DFT results

Ca3SnH2 (Cmcm) | r²SCAN + spin-orbit coupling (remark: The undoped crystal's own electrons and holes change the coefficient by 10 μV/K or more up to 10¹⁹ per cm³ at 600 K and up to 10²⁰ at 900 K, and the second set's often at heavier doping and lower temperature too. Those values, of which some even have their sign reversed, hang on the gap, and on giving electrons and holes the same relaxation time. r2SCAN usually makes a gap too narrow. HSE06 gives these bands a gap of 0.51 eV) | n_i at 300 K 1.1e+16 cm^-3 | n_i at 600 K 1.2e+18 cm^-3 | n_i at 900 K 8.9e+18 cm^-3
Zn4Si2O7(OH)2·H2O (Imm2) | r²SCAN | formation energy relative to the convex hull 14 meV atom⁻¹ | E_coh per atom 4.53 eV/atom | density 3.48 g cm⁻³ [lab value: density = 3.5 g/cm³ (hemimorphite)]
CaAl2As2 (R-3m), absolute temperature 600 K | r²SCAN | 50% thermal conductivity accumulation frequency 87 cm^-1 | 90% thermal conductivity accumulation frequency 143 cm^-1
Zn2Mn3O8 (P63mc), at 600 K | r²SCAN+U | median mean free path of heat carriers 27 nm | median v_g (heat carriers) 3.6 km/s | median heat-carrier lifetime 6.9 ps
β-zinc diphosphide | r²SCAN | mean linear CTE at 300 K 7.0 ppm/°C | mean CLTE, 300 K to 1000 K 8.0 ppm/°C | α_L (full QHA, 300 K) 7.2 ppm/°C | Grüneisen parameter γ at 300 K 0.86 | thermal pressure coefficient γ_V at 300 K 1.5 MPa/K | volumetric expansion from zero-point vibrations relative to the static lattice 0.56 % of volume
KPrS2 (R-3m), absolute temperature 600 K | r²SCAN+rVV10 | wavenumber below which modes carry 50% of the heat in a polycrystal with 100 nm grains 72 cm^-1 | wavenumber below which modes carry 90% of the heat in a polycrystal with 100 nm grains 128 cm^-1
aluminum hydroxide (P212121), p-type transport | HSE06 + spin-orbit coupling (remark: The holes are so heavy that they may hop rather than move in bands, which the calculation assumes) | S (900 K, doping 1e+18 cm⁻³) 912 uV/K | S (900 K, doping 1e+19 cm⁻³) 714 uV/K | S (900 K, doping 1e+20 cm⁻³) 515 uV/K | S (900 K, doping 1e+21 cm⁻³) 318 uV/K
MgZrN2 (Pnma) | r²SCAN | formation energy relative to the convex hull 41 meV atom⁻¹ | E_coh per atom 5.81 eV/atom | density 4.49 g cm⁻³
HfTi2Ni4Sb4 (I-42m), electron transport | HSE06 + spin-orbit coupling | S (300 K, doping 1e+18 cm⁻³) -545 uV/K | S (300 K, doping 1e+19 cm⁻³) -349 uV/K | S (300 K, doping 1e+20 cm⁻³) -172 uV/K | S (300 K, doping 1e+21 cm⁻³) -54 uV/K
BaSrAuSb (F-43m) | r²SCAN+rVV10 | vibrational free energy F_vib at T = 50 K 11 meV atom⁻¹ | vibrational free energy F_vib at T = 100 K 1 meV atom⁻¹ | vibrational free energy F_vib at T = 200 K -37 meV atom⁻¹ | vibrational free energy F_vib at T = 298 K -86 meV atom⁻¹ | vibrational free energy F_vib at T = 600 K -283 meV atom⁻¹ | vibrational free energy F_vib at T = 1000 K -604 meV atom⁻¹
L12 Cu3Au (Pm-3m), at 300 K | r²SCAN | median mean free path of heat carriers 14 nm | median v_g (heat carriers) 2.2 km/s | median heat-carrier lifetime 5.7 ps
trirutile-type Al2TeO6, absolute temperature 600 K | r²SCAN | κ_L ∥ a (within one 100 nm grain) 9.2 W/m·K | lattice thermal conductivity along the b axis within a single 100 nm grain 9.2 W/m·K | c-axis lattice thermal conductivity of a single 100 nm grain 10 W/m·K
Ca3Ir4Si4 (I-43m) | PBEsol + spin-orbit coupling | intrinsic resistivity at 300 K 140.0 micro-ohm cm
Ti3SeCl7 (P3), absolute temperature 300 K | r²SCAN+U+rVV10 | 50% thermal conductivity accumulation frequency 44 cm^-1 | 90% thermal conductivity accumulation frequency 95 cm^-1
Na2B2Se7 (C2/c) | r²SCAN | frequency of the highest polar LO mode 679 cm^-1
BaAg5 (P6/mmm) | r²SCAN | a-axis resistivity at 300 K 36 micro-ohm cm | c-axis resistivity at 300 K 12 micro-ohm cm